DFT results

Cu3Pt3S8 [R-3m] was studied in DFT-r2SCAN, where its elastic shear modulus equals 27 GPa and its elastic modulus equals 71 GPa. Within r2SCAN+U, Ca$_{3}$Cr$_{2}$O$_{7}$ [Cmc2$_{1}$] is found to have an elastic shear modulus of 81 GPa and an elastic modulus of 209 GPa. wurtzite-stannite copper zinc germanium sulfide [Pmn2₁] was studied in DFT-HSE06, where its magnetic moment equals 0.0 Bohr magnetons per atom. Within DFT-r2SCAN, CaTi$_{2}$SnO$_{6}$ [Pmc2$_{1}$] is found to have an elastic shear modulus of 44 GPa and an elastic modulus of 119 GPa. The (001) surface of MgTi4Co5 [P4/mmm] was studied in DFT-r2SCAN, where its work function Φ equals 3.3 eV. Ga$_{3}$Se$_{2}$S$_{2}$ [C2/m] was studied in DFT-r2SCAN, where its magnetic moment equals 0.0 Bohr magnetons per atom. Within DFT-r2SCAN, Zr$_{4}$In$_{2}$N [I4$_{1}$/amd] is found to have an incompressibility of 123 GPa. Zn$_{2}$GeSiP$_{4}$ [I-4] (temperature: 300) was studied in Boltzmann equation in PET-MAD, on a structure that the potential relaxed and DFT didn't, where its off-diagonal share of the lattice thermal conductivity at room temperature in an MLIP-based BTE calculation equals 0.37 %, its Γ$_{4ph}$/Γ$_{total}$ of heat-carrying modes (300 K, BTE, ML potential) equals 6.4 %, its Λ$_{50}$ at room temperature (phonon BTE, MLIP) equals 524.4 nm, its lattice thermal conductivity along the a axis at room temperature from the Boltzmann transport equation with a machine learning interatomic potential equals 28.65 W/(m K), its MLIP-BTE κ$_{l}$ ∥ b at room temperature equals 28.65 W/(m K) and its lattice contribution to the c-axis thermal conductivity at room temperature from Boltzmann transport theory with a machine learning potential (MLP) equals 28.13 W/(m K). Within HSE06, on the structure from r2SCAN, of the electrons alone, at long wavelengths, Bi$_{2}$GeO$_{5}$ [Cmc2$_{1}$] is found to have a Δn (HSE06) of 0.086 and a refractive index from the HSE06 hybrid functional of 2.149. Within G₀W₀@r2SCAN, BaTe4O9 [C2/c] is found to have a fast impact-ionisation onset E$_{onset}$ (electrons, G0W0) of 8.29 eV, a calculated E$_{g}$ (G0W0, as used in the ionization rates) of 4.96 eV, a G0W0 onset energy for rapid impact ionization by hot holes of 8.0 eV and an electron lifetime τ(E$_{c}$ + 15 eV) from G_0W_0 of 1.07 fs. Ca$_{2}$HfO$_{4}$ [Pbca] (wavelength: 193, thickness: 2000, diameter: 50, bias: 3, gap: HSE06, bands: semilocal, electron mobility: 50) was studied in HSE06, with r2SCAN's spin-orbit correction (remark: with an input set by hand), where its calculated band gap energy E$_{g}$ of the photodiode material equals 6.06 eV. Within DFT-r2SCAN, Tb$_{2}$CoGa$_{8}$ [P4/mmm] is found to have a density of 7.96 g cm⁻³, an energy relative to the most stable decomposition products of 18 meV per atom and a D(E$_{F}$) of 0.32 per eV per atom. Within DFT-r2SCAN, ScTi$_{2}$Ga$_{4}$ [I4/mmm] is found to have a ΔH$_{f}$ of -0.6 eV atom⁻¹. Within strained cells' stresses (r2SCAN), LaInO$_{3}$ [P6$_{3}$cm] is found to have a longitudinal elastic constant c$_{l}$ (input to AMSET) of 211 GPa. Within DFT-r2SCAN, defect chalcopyrite ZnGa$_{2}$Te$_{4}$ is found to have an optical dielectric constant of 9.07. Within r2SCAN with independent particles and HSE06's gap, where absorption reaches 1 per μm, GdAgTe2 [P-421m] (gap: HSE06, wavelength: 589, thickness: 500) (remark: 0.34 eV above the gap) is found to have a photon energy at which the absorption coefficient reaches 1 μm⁻¹ of 1.89 eV. ZrAgZn(21-30) surface [P6$_{3}$/mmc] was studied in DFT-r2SCAN, where its work function Φ equals 4.6 eV. Within r2SCAN+rVV10, BaCu$_{2}$SnS$_{4}$(10-14) surface [P3$_{1}$21] is found to have a surface energy γ of 0.7 J/m^2. Within ensemble Monte Carlo (on r2SCAN's valleys corrected by HSE06), MgGa$_{2}$SiN$_{4}$ [I-42m] is found to have a relative decrease in electron velocity between the peak-velocity field and twice that field of 19 %, a peak electron drift velocity of 2.55 10⁷ cm/s, a field E at which electron v$_{d}$ reaches 90% of v$_{max}$ of 210 kV/cm, a μ$_{e}$ along the field (Monte Carlo) of 890 cm²/Vs, a mean electron energy ⟨E⟩ (F = 300 kV/cm) of 0.303 eV and a transient electron drift velocity averaged over the initial 50 nm at 300 kV/cm of 2.51 10⁷ cm/s. Within r2SCAN+U with the gap of HSE06, with independent particles, Ca$_{4}$Ti$_{4}$O$_{11}$ [P1] is found to have a k (film, λ = 365 nm) of 0.16 and an index of refraction of the film at 365 nm of 2.32. The (0001) surface of Ta5Si3N [P63/mcm] was studied in DFT-r2SCAN, where its surface energy γ equals 2.4 J/m^2. Within DFT-r2SCAN, Gd$_{3}$Ni$_{6}$Si$_{2}$(100) surface [Im-3m] is found to have a surface energy γ of 1.6 J/m^2. CaLaFeSnO6 [P21] was studied in r2SCAN+U, where its incompressibility equals 170 GPa. MnP-type ZrTe(111) surface was studied in DFT-r2SCAN, where its surface energy γ equals 0.9 J/m^2.